Within DFT (PBEsol), trigonal CN2Ti3 (P-3m1, trigonal) is found to have an incompressibility of 289 GPa.

trigonal ordered HfSe1.5S0.5 (P-3m1, trigonal) was studied in rVV10, where its incompressibility equals 36 GPa.

trigonal N6Ti5Zr (P-3m1, trigonal) was studied in DFT (PBEsol), where its incompressibility equals 292 GPa.

orthorhombic HfMoN2 (Pnnm, orthorhombic) was studied in PET-MAD-S 1.6 (machine-learned potential), where its incompressibility equals 301 GPa.